r²SCAN with HSE06 band edges run on monoclinic MgBa2Si2O7, K_{Ba} center (remark: further charges may be stable) finished: zero-phonon line for electron capture in charge state 0 = 4.76 eV, reorganisation energy λ for electron capture by a centre of charge 0 = 1.29 eV, average phonon energy for electron capture in charge state 0 = 73 meV, Huang–Rhys factor S (lower bound, electron capture, q = 0) = 17.8, classical electron capture barrier ΔEb (initial charge 0) = 2.33 eV, photoluminescence peak energy for radiative recombination of a conduction-band electron with the defect in charge state 0 = 3.47 eV
HSE06 run on normal spinel Al2MgO4, Li_{Mg} center (remark: further charges may be stable) finished: zero-phonon line for electron capture in charge state 0 = 6.19 eV, reorganisation energy λ for electron capture by a centre of charge 0 = 1.49 eV, average phonon energy for electron capture in charge state 0 = 79 meV, Huang–Rhys factor S (lower bound, electron capture, q = 0) = 19.0, classical electron capture barrier ΔEb (initial charge 0) = 3.71 eV, photoluminescence peak energy for radiative recombination of a conduction-band electron with the defect in charge state 0 = 4.70 eV
r²SCAN with HSE06 band edges run on MgBi2O4 (space group C2/m), Cl_{O} center, lattice site 4i, frac. coords [0.38, 0, 0.55] finished: 0–0 transition energy for hole capture starting from charge state 0 = 2.90 eV, lattice reorganization energy λ (h⁺ capture, initial q = 0) = 1.19 eV, average phonon energy for hole capture in charge state 0 = 32 meV, lower limit of the Huang-Rhys parameter for hole capture at q = 0 = 37.2, classical NMP hole-capture barrier (initial charge state 0) = 0.61 eV, emission peak energy for radiative hole capture in charge state 0 = 1.71 eV
r²SCAN with HSE06 band edges run on Ti3Ba4O10 (space group Fmm2), V_{O} center, 8c site (0, 0.07, 0.52) (remark: further charges may be stable) finished: 0–0 transition energy for hole capture starting from charge state +1 = 3.28 eV, lattice reorganization energy λ (h⁺ capture, initial q = +1) = 0.52 eV, average phonon energy for hole capture in charge state +1 = 59 meV, lower limit of the Huang-Rhys parameter for hole capture at q = +1 = 8.9, classical NMP hole-capture barrier (initial charge state +1) = 3.64 eV, emission peak energy for radiative hole capture in charge state +1 = 2.76 eV
r²SCAN with HSE06 band edges run on Ga7InO12 (space group P-1), N_{O} center, lattice site 2i, frac. coords [0.46, 0.19, 0.97] finished: zero-phonon line for electron capture in charge state 0 = 2.18 eV, reorganisation energy λ for electron capture by a centre of charge 0 = 1.09 eV, average phonon energy for electron capture in charge state 0 = 58 meV, Huang–Rhys factor S (lower bound, electron capture, q = 0) = 18.8, classical electron capture barrier ΔEb (initial charge 0) = 0.27 eV, photoluminescence peak energy for radiative recombination of a conduction-band electron with the defect in charge state 0 = 1.08 eV
r²SCAN with HSE06 band edges run on Ba3(BO3)As (space group P63/mmc), As vacancy (remark: further charges may be stable) finished: zero-phonon line for electron capture in charge state +2 = 1.45 eV, reorganisation energy λ for electron capture by a centre of charge +2 = 0.45 eV, average phonon energy for electron capture in charge state +2 = 29 meV, Huang–Rhys factor S (lower bound, electron capture, q = +2) = 15.3, classical electron capture barrier ΔEb (initial charge +2) = 0.56 eV, photoluminescence peak energy for radiative recombination of a conduction-band electron with the defect in charge state +2 = 1.00 eV
r²SCAN with HSE06 band edges run on tetragonal NbYO4, V_{O} center (remark: further charges may be stable) finished: 0–0 transition energy for hole capture starting from charge state +1 = 3.24 eV, lattice reorganization energy λ (h⁺ capture, initial q = +1) = 1.21 eV, average phonon energy for hole capture in charge state +1 = 52 meV, lower limit of the Huang-Rhys parameter for hole capture at q = +1 = 23.3, classical NMP hole-capture barrier (initial charge state +1) = 0.84 eV, emission peak energy for radiative hole capture in charge state +1 = 2.02 eV
r²SCAN with HSE06 band edges run on ilmenite-type SnZnO3 (space group R-3), V_{Sn} center (remark: further charges may be stable) finished: 0–0 transition energy for hole capture starting from charge state 0 = 1.77 eV, lattice reorganization energy λ (h⁺ capture, initial q = 0) = 0.87 eV, average phonon energy for hole capture in charge state 0 = 28 meV, lower limit of the Huang-Rhys parameter for hole capture at q = 0 = 31.7, classical NMP hole-capture barrier (initial charge state 0) = 0.23 eV, emission peak energy for radiative hole capture in charge state 0 = 0.89 eV
r²SCAN with HSE06 band edges run on CNAS (NbAl3Ca3Si2O14), Li_{Ca} center finished: zero-phonon line for electron capture in charge state 0 = 3.76 eV, reorganisation energy λ for electron capture by a centre of charge 0 = 1.40 eV, average phonon energy for electron capture in charge state 0 = 77 meV, Huang–Rhys factor S (lower bound, electron capture, q = 0) = 18.2, classical electron capture barrier ΔEb (initial charge 0) = 0.99 eV, photoluminescence peak energy for radiative recombination of a conduction-band electron with the defect in charge state 0 = 2.36 eV
r²SCAN with HSE06 band edges run on Ba3ZnPtO6 (space group R-3c), K on Ba's site (remark: further charges may be stable) finished: zero-phonon line for electron capture in charge state 0 = 3.68 eV, reorganisation energy λ for electron capture by a centre of charge 0 = 0.60 eV, average phonon energy for electron capture in charge state 0 = 64 meV, Huang–Rhys factor S (lower bound, electron capture, q = 0) = 9.3, classical electron capture barrier ΔEb (initial charge 0) = 3.99 eV, photoluminescence peak energy for radiative recombination of a conduction-band electron with the defect in charge state 0 = 3.09 eV
r²SCAN with HSE06 band edges run on alpha-AgSbS2 (space group C2/c), Eu on Ag's site, site 4e at 0 0.49 0.25 (remark: further charges may be stable) finished: 0–0 transition energy for hole capture starting from charge state 0 = 1.71 eV, lattice reorganization energy λ (h⁺ capture, initial q = 0) = 0.47 eV, average phonon energy for hole capture in charge state 0 = 15 meV, lower limit of the Huang-Rhys parameter for hole capture at q = 0 = 32.4, classical NMP hole-capture barrier (initial charge state 0) = 0.82 eV, emission peak energy for radiative hole capture in charge state 0 = 1.24 eV
r²SCAN with HSE06 band edges run on monoclinic Ga2O3, V_{O} center, lattice site 4i, frac. coords [0.16, 0, 0.61] (remark: further charges may be stable) finished: 0–0 transition energy for hole capture starting from charge state 0 = 2.63 eV, lattice reorganization energy λ (h⁺ capture, initial q = 0) = 1.22 eV, average phonon energy for hole capture in charge state 0 = 44 meV, lower limit of the Huang-Rhys parameter for hole capture at q = 0 = 27.7, classical NMP hole-capture barrier (initial charge state 0) = 0.41 eV, emission peak energy for radiative hole capture in charge state 0 = 1.41 eV